Formula	Space group	System	Functional	Remark	Formation enthalpy [eV]	observed
magnesium gallium aluminum oxide Mg2Ga3AlO8	Cm	v_O× center (site 6 of 6), 28-atom supercell, elemental reference states	MACE-MPA-0+D3(BJ) (machine-learned potential)	-	5.42	-
Cr2O2Se2Zn	Cm	v_Se× center (site 1 of 3), 28-atom supercell, elemental reference states	PBEsol	-	2.74	-
LuNiP	F-43m	neutral P vacancy, 24-atom cell, from the pure elements	AM05	doubtful: it includes the strain energy of another functional's geometry	4.94	-
SSeW	P-6m2	v_W× center (next to 6 Se), 24-atom supercell, elemental reference states	PBE+D3(BJ)	-	4.75	-
LiAuCuIn intermetallic	F-43m	Au_In× center, 32-atom supercell, elemental reference states	SevenNet-l3i5 (machine-learned potential)	-	-0.03	-
hafnium zirconium hydride HfZrH4	C2/m	v_Zr× center, 24-atom supercell, elemental reference states	RPBE	doubtful: it includes the strain energy of another functional's geometry	2.20	-
potassium magnesium oxide K6MgO4	P6_3mc	Li_i× center, 44-atom supercell, elemental reference states	PBEsol	-	1.14	-
LiNbO3-type lithium metatantalate	-	Li_Ta× center, 40-atom supercell, elemental reference states	rev-vdW-DF2	doubtful: it includes the strain energy of another functional's geometry	13.91	-
GaAlN2	P3m1	neutral Al vacancy (site 1 of 3), 48-atom cell, from the pure elements	PET-OMat-S (machine-learned potential)	-	8.45	-
AsNb2P	Imm2	P_As× center, biaxial ε∥ = +2% on (001) ≡ {001}_tet, 36 atoms/cell, μi from the pure elements	SevenNet-0 (machine-learned potential)	-	-0.60	-
CoNi3Si8	Pmmm	neutral Co interstitial, 24-atom cell, from the pure elements	MACE-MPA-0 (machine-learned potential)	-	-0.16	-
Ge3Si13	Pm	v_Si× center (site 10 of 13), 32-atom cell, Si-rich growth conditions	MACE-MPA-0 (machine-learned potential)	-	2.64	-
GdYSb2	R-3m	neutral Y vacancy, 28-atom cell, from the pure elements	r2SCAN	doubtful: it includes the strain energy of another functional's geometry	5.52	-
scandium aluminum nitride Sc3Al2N5	C2/m	Al_Sc× center (site 1 of 2), 30-atom supercell, elemental reference states	PBEsol	-	1.56	-
c-elemental silicon	-	v_Si× center, 54-atom supercell, elemental reference states	PBE	-	3.35	Si (Fd-3m): vacancy formation energy 3.95 eV (single crystal, from unified metal diffusion and crystal growth defect data)
C2SiW	P6_3mc	Si_C× center (next to 3 Si and 1 W), 32-atom supercell, elemental reference states	PBE	-	2.44	-